First-principles data

r2SCAN meta-GGA run on Co₂P₂O₇ (010) surface (No. 14), 14.5 Å thick layer (remark: not the ground state) finished: maximum site-projected spin moment = 2.670 Bohr magnetons